Q: What does transition-state theory on rev-vdW-DF2//r2SCAN+rVV10 give for the reaction O-H* + MoCl5 → O-MoCl4* + HCl at a full inhibitor layer of butyl(dimethylamino)dimethylsilane (bound by SiMe2(nBu)(NMe2) + H* → SiC6H15* + C2H7N; 2.1 per nm²) on amorphous SiO2 with 4.1 OH per nm² (1.45 nm² cell, gas at 10 Pa) (remark: not checked against measurements; from a constrained structure, not a true saddle; one patch of a glass that a learned potential made; the slab has a lower form; with estimated vibrations)?
A: The Arrhenius parameter E$_{a}$ for the rate constant from the adsorbed state at 400 °C is 1.17 eV, the log10[k(400 °C)/s⁻¹] for the adsorbed precursor state reacting is 3.4, the log10(k_−1/s⁻¹) for the reverse step at 400 °C is 11.2 and the base-10 logarithm of the reactive sticking coefficient, 400 °C is -9.7.